Calculated properties

Crystal, Symmetry, Case, experimental value, Functional, Remark, Result
ordered In0.5Ga0.5Te, I4/mcm, -, -, r2SCAN, doubtful: it includes the strain energy of another functional's geometry, formation energy from the elements -0.35 eV per atom
BiMnFr, P4/nmm, -, -, SOGGA, -, average volume per atom 34.3 A^3/atom
Ag2CoSiTe4, I-42m, "+2.4% biaxial strain in the (001) plane, other dimensions held", -, HSE06, -, largest on-site spin moment 2.542 μB
K2GeCl6, I4/m, -, -, SevenNet-l3i5 (machine-learned potential), -, average volume per atom 28.1 A^3/atom
Sc3Ga2InN6, Amm2, +1% (001) biaxial strain, -, r2SCAN, -, electron effective mass 0.12 mₑ
V, P6_3/mmc, -, "V (Im-3m): band gap = 0 eV (a metal, no gap)", PBEsol, -, calculated energy gap 0.00 eV
MgMoN2, P63/mmc, +4.5% shear strain between [11-20] and [0001], -, AM05, -, strain energy per atom 10.71 meV/atom; shearing stress (τ) 7.950 GPa
SnPbTeSe, Pmm2, -0.5% strain applied along the [100] axis, -, r2SCAN, -, strain energy per atom 0.093 meV/atom; uniaxial normal stress (compression negative) -0.223 GPa
Pt4GeS4Se, R3m, -, -, PET-OMat-S (machine-learned potential), -, average volume per atom 17.1 A^3/atom
Sn2TiO6, P-31m, -, -, MACE-MPA-0 (machine-learned potential), -, average volume per atom 11.7 A^3/atom
Co3RuTa2, R-3m, -, -, SCAN, doubtful: it includes the strain energy of another functional's geometry, formation energy from the elements -0.09 eV per atom
NbInF3, Pm-3m, -, -, rev-vdW-DF2, -, calculated energy gap 0.00 eV
HfY2MgO6, R3, -, -, r2SCAN, -, threshold energy for strong absorption (10 per micrometer) 5.728 eV; optical reflectivity at a wavelength of 589 nm 11.20 %; RI at 589 nm 2.006; extinction coefficient k at 589 nm 0.000; RI at 193 nm 2.894; extinction coefficient k at 193 nm 0.570
TaYMgBaO6, F-43m, -, -, r2SCAN, -, electron effective mass 0.73 mₑ
InAlAsSb, P4/mmm, -, -, PBEsol, -, bulk modulus 70 GPa
HgPt2Sc, P4/mmm, -, -, M11-L, -, calculated energy gap 0.00 eV